DFT results

According to LDA, Co3NiSi8 [Cmmm] (+2% uniaxial strain along [010], other dimensions held) has a DOS within ~0.4 eV of E$_F$ of 0.274 states/eV per atom.
At the rev-vdW-DF2 level, Nb$_3$MoS$_8$ [Pmm2, #25] (uniaxial strain ∥ [001]: -1%) (remark: doubtful) shows a DOS within ~0.4 eV of E$_F$ of 0.577 states/eV per atom.